{"formula": "(11-20) rhombohedral CsGeBr3 surface", "case": "Br termination above CsGeBr, from the bulk band edges", "xc": "r2SCAN+rVV10", "ionization potential [eV]": 4.98}
{"formula": "(100) RuGa3 surface", "sg": "#136", "case": "2 Ga termination above RuGa2, from the bulk band edges", "xc": "r2SCAN meta-GGA", "ionization potential [eV]": 4.48}
{"formula": "(01-12) MgMn(CO3)2 surface", "sg": "#148", "case": "a half layer of O termination above a half layer of C2O2, a half layer of O and MgMn, from the bulk band edges", "xc": "r2SCAN+U", "ionization potential [eV]": 7.19}
{"formula": "(0001) Sc2(SO4)3 surface", "sg": "#167", "case": "Sc termination above 3 O, from the bulk band edges", "xc": "r2SCAN meta-GGA", "ionization potential [eV]": 7.84}
{"formula": "Sr2SiTe2S2", "sg": "P21/m", "case": "(10-1) surface, ending in Sr over Te, from the bulk band edges", "xc": "HSE06 hybrid DFT", "ionization potential [eV]": 4.34}
{"formula": "(001) Cu2MgV2O8 surface", "sg": "#14", "case": "O termination above Mg, from the bulk band edges", "xc": "HSE06 hybrid DFT", "ionization potential [eV]": 7.71}
{"formula": "(001) Be2GeSiAs4 surface", "sg": "#82", "case": "a half layer of As termination above BeSi, from the bulk band edges", "xc": "r2SCAN meta-GGA", "ionization potential [eV]": 5.52}
{"formula": "(001) Sr2AlGeP surface", "sg": "#11", "case": "Sr termination above Ge, from the bulk band edges", "xc": "r2SCAN+rVV10", "ionization potential [eV]": 2.09}
{"formula": "palmierite-type Ba3Nb2O8", "sg": "R-3m", "case": "(10-11) surface, ending in half a plane of Ba over Ba and O, from the bulk band edges", "xc": "HSE06 hybrid DFT", "ionization potential [eV]": 5.79}
{"formula": "CdP2", "sg": "Pna21", "case": "(110) surface, ending in Cd over CdP2, from the bulk band edges", "xc": "HSE06 hybrid DFT", "ionization potential [eV]": 5.15}
{"formula": "(11-20) ZnGaAsS surface", "sg": "#160", "case": "ZnGaAsS termination above ZnGaAsS, from the bulk band edges", "xc": "r2SCAN meta-GGA", "ionization potential [eV]": 5.32}
{"formula": "MgHgSi2As4", "sg": "I-4", "case": "(110) surface, ending in As over HgSi, from the bulk band edges", "xc": "r2SCAN meta-GGA", "ionization potential [eV]": 5.39}